Simulation summary

We ran self-consistent phonons (a learned potential corrected by PBEsol, on DFT's structure as the potential relaxed it when warm) on tetragonal K$_2$CdI$_2$F$_2$ (space group #139) and found that its volume at 300 K by SCPH in a potential corrected to PBEsol is 27.44 Å³ per atom and its anharmonicity σ at 300 K by SCPH as relaxed by a learned potential corrected to PBEsol is 0.45.